Simulation summary

At the rVV10 level, a two-dimensional structure of orthorhombic AuHS (Aem2, orthorhombic) (3-layer-thick film) shows a valence band maximum below the vacuum level of 4.82 eV.

According to r²SCAN, the (110) surface of tetragonal Mn₅MoV₄ (P4/mmm, tetragonal) (6.0-Å-thick slab) (remark: doubtful: the cells may be in different spin or electronic states, so their differences needn't come from the stated change) has a mean NN distance of 2.488 Å, a slab thickness between the outermost nuclei of 4.526 Å and a minimum interatomic distance of 2.461 Å.

According to HSE06, Ag_Ti in NiAs-type titanium monosulphide (1/18 substitution) has an electronic density of states near the Fermi level (within about 0.4 eV) of 0.431 states/eV per atom.

According to SevenNet-0 (machine-learned potential), a neutral Y vacancy in YScInN3 (P2/m) (24-atom cell, from the pure elements) has an E_f of 6.82 eV.

According to r2SCAN+D4, rhombohedral Ca₂Cl₂S (R-3m, rhombohedral) has an electron effective mass of 0.83 m_e.

At the EV93 level, the (100) surface of tetragonal AlBiO₆Sr₂ (I4/m, tetragonal) (8.3-Å-thick slab) shows a calculated minimum direct energy gap of 0.657 eV.

At the r2SCAN0 level, Ti_Sn in cubic tin monotelluride (1/16 substitution) (remark: doubtful: the run may have ended in a false, metastable or unconverged electronic or spin state) shows a calculated HOMO-LUMO energy gap ΔEHL of 0.000 eV.

According to HSE06, a neutral Al-on-Se antisite (site 1 of 4) in GaAl4Se7 (Pmn21) (24-atom cell) has an electronic density of states near the Fermi level (within about 0.4 eV) of 0.101 states/eV per atom.

At the HSE06 level, Nᵢ⁰ in cubic Fe₄LaO₁₂Sr₃ (Im-3m, cubic) (40-atom cell, μi = μi(pure element)) (remark: doubtful: it includes the strain energy of another functional's geometry) shows an E_f of 4.14 eV.

At the HSE06 level, the (110) surface of Ag2Cu3Al8 (Cmmm) (13.7 Å film) shows a calculated band gap of 0.00 eV.

At the SevenNet-l3i5 (machine-learned potential) level, Cu_Ni in trigonal H₆K₂NiPd (P-3m1, trigonal) (1/6 substitution) shows a substitutional energy of 0.36 eV.

According to PET-OMat-S (machine-learned potential), the (110) surface of WMoSi2 (P4mm) (13.4 Å film) has a surface energy σ of 2.19 J m⁻².